Calculated properties

RuSi [Fm-3m], under 4.5 GPa pressure by MACE-MPA-0 (machine-learned potential) => enthalpy relative to the P213 structure 698.1 meV/atom